- interstitial O in amorphous In-Ga-Zn oxide (In:Ga:Zn = 4:1:1): HSE (remark: a learned potential made the glass; not checked against measurements, and a related check on crystals missed) standard deviation of the (0/-2) charge transition level over sites 0.19 eV, standard deviation over sites of the (0/-2) transition level above the valence band maximum 0.19 eV
- one Cl atom replacing one O atom in amorphous In-Ga-Zn oxide (In:Ga:Zn atomic ratio 3:2:1): HSE (remark: a learned potential made the glass; not checked against measurements; some of its traps are shallow in r2SCAN, and may ionise in a larger cell) standard deviation of the (+1/-1) charge transition level over sites 0.28 eV
- H interstitial in 1:2:4 (Al:Sn:Zn) amorphous Al-Sn-Zn oxide: HSE06 (relaxed in HSE06) (remark: a learned potential made the glass; not checked against measurements; the RPA puts such levels lower in energy; some of its traps are shallow in r2SCAN, and may ionise in a larger cell) standard deviation of the (+1/-1) charge transition level over sites 0.23 eV, site-to-site standard deviation of the +1/-1 thermodynamic transition level, allowing any energy-lowering hop in each charge state 0.28 eV
- oxygen vacancy (V_O) in a-SnO₂: r²SCAN (remark: a learned potential made the glass; not checked against measurements; the RPA puts such levels lower in energy; some of its traps are shallow in r2SCAN, and may ionise in a larger cell; at some sites another trap is over 1 eV lower) standard deviation of the (+2/0) charge transition level over sites 0.60 eV, site-to-site standard deviation of the +2/0 thermodynamic transition level, allowing any energy-lowering hop in each charge state 0.54 eV, standard deviation over sites of the +2/0 transition level, both charges at one site 0.52 eV